First-principles data

We ran TASK on triclinic C7H7ClO4 in P-1 ((010)-plane biaxial strain: +3%) and found that its calculated electronic band gap is 3.53 eV.

When tetragonal Rb5AgO2Te in P4/mmm (cell parameters taken from Cs5AgO2Te) is calculated with GW (G₀W₀@HSE06), the calculated electronic band gap is 2.62 eV.

We ran PBEsol+D3(BJ) on rhombohedral CsICl6 in R-3 (-4.5% biaxial strain in (0001), no Poisson relaxation) and found that its calculated electronic band gap is 1.83 eV.

When tetragonal Sr2MoO5 in I4mm is calculated with DD-r²SCANH, the calculated electronic band gap is 6.20 eV.